DD-PBE0 on HSE06 geometries gives Mn on Ga's site in InGaZnO4 in P2/m (Ga and Zn ordered in rows, charge +1, spin 3/2, about Cs symmetry, nucleus: Ga with 4 O at 1.88 to 1.90 Å, 3.15 Å from the atom with the most spin) a C_Q(⁶⁹Ga) of -9.02 MHz and a spin density integrated over the atom's Voronoi cell of 0.005 electrons. HSE06 on r²SCAN+rVV10 geometries gives cation-codoped polar orthorhombic ZrO2 containing Sc (6.25% of cation sites) and Nb (6.25% of cation sites) (zero stress, single Zr28Sc2Nb2O64 SQS cell, homogeneous polarization switching with polar and spacer layers interchanged) (remark: another path to the same state is lower) a calculated band gap (at the transition state) of 5.15 eV. PBEsol (partly with r²SCAN force constants) + T-matrix and Boltzmann transport gives Y on Ge's site in diamond-cubic Ge in Fd-3m (charge -1, Y relaxed off the site, no free-carrier scattering, 1e20 defects/cm³) (remark: the same calculation in r2SCAN missed its lab check on dopants that give free carriers; from a small supercell, whose images affect the defect strongly; the host's gap nearly or wholly closes in this functional; rough, as an atom is too loosely held to be harmonic; rough, as it relaxed to another structure than r2SCAN's; that move may be an artifact of one k-point; rough, as its distortion may be an artifact of one k-point) a mean defect-induced phonon scattering rate at 0.5 THz of 0.69 ns⁻¹, a mean defect-induced phonon scattering rate at 1 THz of 49 ns⁻¹, a mean defect-induced phonon scattering rate at 1.5 THz of 100 ns⁻¹, a mean defect-induced phonon scattering rate at 2 THz of 110 ns⁻¹, a mean defect-induced phonon scattering rate at 3 THz of 110 ns⁻¹ and a mean defect-induced phonon scattering rate at 4 THz of 130 ns⁻¹. HSE06 on r²SCAN geometries predicts that an O atom (bonded to 1 In, 1 Ga and 1 Zn; 2.83 Å from the defect) at an O vacancy holding one H (charge +1; as H on metal; the missing O was bonded to 1 In, 1 Ga and 2 Zn; nearest metals Ga at 1.8 Å, Zn at 2.0 Å, In at 2.1 Å, Zn at 2.7 Å and Zn at 3.0 Å) in amorphous oxide with a metal composition of In:Ga:Zn = 5:1:6 (remark: such values missed their lab check; a learned potential made the glass) has a ¹⁷O quadrupolar coupling constant C_Q of 5.11 MHz.